Simulation summary

r²SCAN+rVV10 run on hcp Lu(10-11)/orthorhombic Ag₂GeS₃(100) interface finished: shortest nearest-neighbor distance across the interface = 2.53 Å, interface dipole potential = -1.74 eV
r²SCAN+rVV10 run on Im-3m V(110) on Ibam SiS2(010), fit 3 finished: shortest nearest-neighbor distance across the interface = 2.24 Å, interface dipole potential = 0.0796 eV
r²SCAN+rVV10 run on fcc Cu(111)/cubic Li₂AgSb(110) interface finished: shortest nearest-neighbor distance across the interface = 2.44 Å, interface dipole potential = 1.06 eV
r²SCAN+rVV10 run on cubic TaN(100)/ferroelectric orthorhombic ZrO₂(100) interface finished: shortest nearest-neighbor distance across the interface = 2.06 Å, interface dipole potential = -1.21 eV
r²SCAN+rVV10 run on hexagonal Ti₂AlC(0001)/trigonal BaMg₂P₂(10-11) interface finished: shortest nearest-neighbor distance across the interface = 2.42 Å, interface dipole potential = 2.61 eV
r²SCAN+rVV10 run on cubic LaMg(111)/cubic HfO₂(111) interface, lattice match 3 finished: shortest nearest-neighbor distance across the interface = 2.01 Å, interface dipole potential = 0.217 eV
r²SCAN+rVV10 run on monoclinic BiO₂(100)/cubic Cu₃VS₄(100) interface finished: shortest nearest-neighbor distance across the interface = 1.97 Å
r²SCAN+rVV10 run on cubic C(111)/hexagonal BaAgP(11-20) interface, lattice match 3 finished: shortest nearest-neighbor distance across the interface = 1.96 Å
r²SCAN+rVV10 run on tetragonal VNi₃(101)/tetragonal CuBSe₂(103) interface finished: shortest nearest-neighbor distance across the interface = 1.96 Å, interface dipole potential = -0.645 eV
r²SCAN+rVV10 run on P63/mmc C(0001) on Cmcm SnSe(010) finished: shortest nearest-neighbor distance across the interface = 3.53 Å, interface dipole potential = -0.179 eV
r²SCAN+rVV10 run on tetragonal MnGa(001)/cubic AlP(100) interface finished: shortest nearest-neighbor distance across the interface = 2.44 Å
r²SCAN+rVV10 run on cubic Co₂MnSi(110)/L21 Co₂FeAl(110) interface finished: shortest nearest-neighbor distance across the interface = 2.37 Å, work function difference (Co₂MnSi minus Co₂FeAl) = -0.0851 eV
r²SCAN+rVV10 run on antiperovskite Ti₃AlN(111)/orthorhombic SrZnO₂(001) interface finished: shortest nearest-neighbor distance across the interface = 1.84 Å, interface dipole potential = 1.45 eV
r²SCAN+rVV10 run on hexagonal Nb₄AlC₃(0001)/monoclinic Bi₂Se₃O₁₀(110) interface finished: shortest nearest-neighbor distance across the interface = 2.01 Å, interface dipole potential = -0.765 eV
r²SCAN+rVV10 run on fcc Pt(111)/trigonal HfSe₂(0001) interface, lattice match 2 finished: shortest nearest-neighbor distance across the interface = 2.45 Å, interface dipole potential = 0.768 eV
r²SCAN+rVV10 run on cubic TiN(100)/rhombohedral KNdS₂(10-14) interface finished: shortest nearest-neighbor distance across the interface = 2.74 Å, interface dipole potential = 0.230 eV
r²SCAN+rVV10 run on AlB2-type YSi₂(11-20)/orthorhombic CaCl₂(100) interface, lattice match 4 finished: shortest nearest-neighbor distance across the interface = 2.76 Å, interface dipole potential = -0.917 eV
r²SCAN+rVV10 run on orthorhombic LaRh(010)/B2 TbMg(100) interface finished: shortest nearest-neighbor distance across the interface = 2.72 Å
r²SCAN+rVV10 run on fcc Al(110)/tetragonal CuGaS₂(101) interface finished: shortest nearest-neighbor distance across the interface = 2.24 Å, interface dipole potential = -0.420 eV
r²SCAN+rVV10 run on Im-3m Ta(100) on P4/nmm ThOTe(001) finished: shortest nearest-neighbor distance across the interface = 2.74 Å, interface dipole potential = -0.656 eV
r²SCAN+rVV10 run on Fm-3m TiN(100) on I-42m Cu2ZnSiTe4(001) finished: shortest nearest-neighbor distance across the interface = 1.94 Å, interface dipole potential = -1.12 eV
r²SCAN+rVV10 run on bcc K(111)/hexagonal Na₃As(0001) interface finished: shortest nearest-neighbor distance across the interface = 3.46 Å, interface dipole potential = 0.432 eV
r²SCAN+rVV10 run on orthorhombic TiSi(001)/cubic CdSe(110) interface finished: shortest nearest-neighbor distance across the interface = 2.45 Å, interface dipole potential = -0.628 eV
r²SCAN+rVV10 run on P63/mmc Ti2AlN(0001) on Fdd2 Ba3P4(010) finished: shortest nearest-neighbor distance across the interface = 2.43 Å, interface dipole potential = 1.97 eV
r²SCAN+rVV10 run on Pm-3m PrCd(110) on F-43m AlSb(110) finished: shortest nearest-neighbor distance across the interface = 2.79 Å, interface dipole potential = -0.745 eV
r²SCAN+rVV10 run on P6/mmm LaCu2(10-10) on Pnma MoO3(100) finished: shortest nearest-neighbor distance across the interface = 1.93 Å, interface dipole potential = -3.66 eV
r²SCAN+rVV10 run on hexagonal WN(0001)/orthorhombic PdF₄(100) interface finished: shortest nearest-neighbor distance across the interface = 1.82 Å, interface dipole potential = -5.26 eV
r²SCAN+rVV10 run on fcc Ag(110)/orthorhombic Sr₂Nb₂O₇(010) interface finished: shortest nearest-neighbor distance across the interface = 2.29 Å, interface dipole potential = 0.499 eV
r²SCAN+rVV10 run on tetragonal TiAl₃(101)/rhombohedral Sb₂TeSe₂(0001) interface finished: shortest nearest-neighbor distance across the interface = 2.55 Å
r²SCAN+rVV10 run on P42/mnm TaO2(110) on P-3m1 Cs2PtC2(10-10) finished: shortest nearest-neighbor distance across the interface = 2.93 Å, interface dipole potential = 2.47 eV
r²SCAN+rVV10 run on hexagonal Mo₂GaC(0001)/scheelite-type SrZnF₄(101) interface finished: shortest nearest-neighbor distance across the interface = 2.07 Å, interface dipole potential = -0.0917 eV
r²SCAN+rVV10 run on fcc Pt(110)/PuBr3-type DyCl₃(010) interface finished: shortest nearest-neighbor distance across the interface = 2.41 Å, interface dipole potential = 1.06 eV